Calculated properties

a free-standing (011) film of 16 cation layers cut from monoclinic (P21/c) Hf0.5Zr0.5O2, Hf and Zr in alternate planes, bare
functional: r²SCAN+rVV10
remark: not checked against measurements
average bond length in cation layer 13 from the surface with the higher vacuum level: 2.136 Å
average bond length in cation layer 14 from the surface with the higher vacuum level: 2.131 Å
average bond length in cation layer 15 from the surface with the higher vacuum level: 2.131 Å
average bond length in cation layer 16 from the surface with the higher vacuum level: 2.070 Å

P-segregated Rh(111)/wz-AlN(000-1) coincidence interface, N-terminated, one impurity atom per 0.75 nm², near-coincidence match of 4:3 surface cells, in-plane rotation 30°, misfit accommodated by straining AlN -0.1% and -0.1%
functional: r²SCAN
remark: not checked against measurements; an idealized interface, with no sites tried inside the AlN
minimum segregation energy over all sites, relative to a substitutional site in bulk Rh (negative if bound): -1.67 eV